{"compound": "NH3 adsorbed on hydroxylated bixbyite In2O3(111), with 3.4 bridging OH per nm²", "system": "coverage 0.56 per nm², intact", "method": "r2SCAN+rVV10", "surface deformation energy [eV]": 0.22, "adsorbate deformation energy [eV]": 0.03, "interaction energy of the deformed adsorbate and surface [eV]": -1.37, "ΔEc,nl on adsorption (nonlocal dispersion term) [eV]": -0.15, "adsorption ΔZPE [eV]": 0.11, "highest harmonic ν̃ of the adsorbate [cm-1]": 3596}
{"compound": "ClF3 adsorbed on α-cristobalite SiO2(101) with 4.9 single silanols per nm²", "system": "coverage 0.61 per nm², intact", "method": "r2SCAN+rVV10", "remark": "at best metastable, as a reacted form is lower in r2SCAN+rVV10", "surface deformation energy [eV]": 0.23, "adsorbate deformation energy [eV]": 0.13, "interaction energy of the deformed adsorbate and surface [eV]": -1.06, "ΔEc,nl on adsorption (nonlocal dispersion term) [eV]": -0.18, "adsorption ΔZPE [eV]": 0.02, "highest harmonic ν̃ of the adsorbate [cm-1]": 713}
{"compound": "SiH2(NHtBu)2 adsorbed on Si(100)-(2×1), with one F on each dimer atom", "system": "coverage 0.42 per nm², intact", "method": "r2SCAN+rVV10", "surface deformation energy [eV]": 0.06, "adsorbate deformation energy [eV]": 0.11, "interaction energy of the deformed adsorbate and surface [eV]": -0.80, "ΔEc,nl on adsorption (nonlocal dispersion term) [eV]": -0.40}
{"compound": "NF3 precursor or reactant on an unpassivated monoclinic HfO2(-111) surface", "system": "coverage 0.76 per nm², intact", "method": "r2SCAN+rVV10", "remark": "at best metastable, as a reacted form is lower in r2SCAN+rVV10", "surface deformation energy [eV]": 0.01, "adsorbate deformation energy [eV]": 0.02, "interaction energy of the deformed adsorbate and surface [eV]": -0.54, "ΔEc,nl on adsorption (nonlocal dispersion term) [eV]": -0.21, "adsorption ΔZPE [eV]": 0.04, "highest harmonic ν̃ of the adsorbate [cm-1]": 1078}
{"compound": "OH on unpassivated, bare Ti(0001)", "system": "coverage 0.84 per nm², intact", "method": "r2SCAN+rVV10", "remark": "the slab's magnetism is unchecked; the slab's magnetism is probably much exaggerated; at best metastable, as a reacted form is lower in r2SCAN+rVV10", "surface deformation energy [eV]": 0.05, "adsorbate deformation energy [eV]": 0.01, "interaction energy of the deformed adsorbate and surface [eV]": -5.73, "ΔEc,nl on adsorption (nonlocal dispersion term) [eV]": -0.12, "adsorption ΔZPE [eV]": 0.14, "highest harmonic ν̃ of the adsorbate [cm-1]": 3779}
{"compound": "AlMe3 adsorbed on GaAs(110), with one OH on each top Ga and one H on each top As", "system": "coverage 0.74 per nm², intact", "method": "r2SCAN+rVV10", "remark": "the surface is metastable, as it has a lower form; at best metastable, as a reacted form is lower in r2SCAN+rVV10", "surface deformation energy [eV]": 0.25, "adsorbate deformation energy [eV]": 0.36, "interaction energy of the deformed adsorbate and surface [eV]": -2.20, "ΔEc,nl on adsorption (nonlocal dispersion term) [eV]": -0.31}
{"compound": "amorphous Al2O3 with 7.2 F per nm², with adsorbed MoF6", "system": "coverage 0.90 per nm², intact", "method": "r2SCAN+rVV10", "remark": "one small patch, and a learned potential made the glass; the surface is metastable, as it has a lower form; at best metastable, as a reacted form is lower in r2SCAN+rVV10", "surface deformation energy [eV]": 0.24, "adsorbate deformation energy [eV]": 0.24, "interaction energy of the deformed adsorbate and surface [eV]": -1.25, "ΔEc,nl on adsorption (nonlocal dispersion term) [eV]": -0.25}
{"compound": "Hf(NMe2)4 adsorbed on TiN(111), with a full layer of O in the places of the next N, and H on one O in three", "system": "coverage 0.62 per nm², intact", "method": "r2SCAN+rVV10", "remark": "an idealized termination; at best metastable, as a reacted form is lower in r2SCAN+rVV10", "surface deformation energy [eV]": 0.01, "adsorbate deformation energy [eV]": 0.06, "interaction energy of the deformed adsorbate and surface [eV]": -0.99, "ΔEc,nl on adsorption (nonlocal dispersion term) [eV]": -0.67}